Task: estimate the DFT-HSE06 result for cubic Au$_{7}$Ni (No. 225).
Answer: lowest ω$_{opt}$(Γ) (< 0 if imaginary) 40.22 1/cm

Task: estimate the MACE-MPA-0 (machine-learned potential) result for tetragonal ZnPd$_{6}$Mo (No. 123).
Answer: lowest ω$_{opt}$(Γ) (< 0 if imaginary) 100.9 1/cm